r2SCAN+rVV10 predicts that the band of the antisymmetric N-H stretch of hydrogen-bonded NH3 bonded to Al (3 modes per cell) on AlN(0001), with NH2 on three in four of the top Al atoms and NH3 on the rest (1.0 nm² cell) (remark: the slab has an unscreened polarization field) has an intensity-weighted centroid of the harmonic frequencies of 3316 cm^-1 and a harmonic frequency ω of the deuterated analog (D for H) of 2442 cm^-1.